transition-state theory on HSE06-D3(BJ)//r²SCAN+rVV10 run on amorphous HfO2 with 6.7 OH/nm², tetrakis(dimethylamido)hafnium adsorbed on a full inhibitor layer of benzotriazole (bound by benzotriazole + OH* → C6H4N3* + H2O; 4.2 per nm²), less one molecule per cell,, 1.19 nm² cell (remark: not checked against measurements; one patch of a glass that a learned potential made; with estimated vibrations) finished: Arrhenius activation energy of molecular desorption (250 °C) = 0.74 eV, log10 of the rate constant of molecular desorption in s⁻¹ (150 °C) = 10.2, log10 of the rate constant of molecular desorption in s⁻¹ (250 °C) = 11.9, log10 of the rate constant of molecular desorption in s⁻¹ (350 °C) = 13.1